First-principles data

Cl⁻ production by DEA to gas-phase YCl2(NCO) with YCl(NCO) as the neutral fragment by PBE0-D3(BJ)//ωB97X-D3(BJ) (remark: not checked against measurements) => thermochemical reaction threshold ΔE(0 K) 1.71 eV
gas-phase dissociative ionization e⁻ + Fe(C4H6)(CO)2 → Fe(CO)2 + 1,3-C4H6⁺ + 2 e⁻, ligand: butadiene by B2GP-PLYP-D3(BJ)//ωB97X-D3(BJ) (remark: not checked against measurements; a ground state's spin is unsure; spin-contaminated) => thermochemical reaction threshold ΔE(0 K) 10.30 eV
gas-phase dissociative ionization e⁻ + GeH2Me → GeH2⁺ (as loosely held pieces) + CH3 + 2 e⁻ by CCSD(T)//ωB97X-D3(BJ) (remark: not checked against measurements) => thermochemical reaction threshold ΔE(0 K) 11.03 eV
gas-phase dissociative ionization e⁻ + RuCp(allyl)(CO) → Ru(allyl)(CO)⁺ + Cp + 2 e⁻ by PBE0-D3(BJ)//ωB97X-D3(BJ) (remark: not checked against measurements) => thermochemical reaction threshold ΔE(0 K) 11.21 eV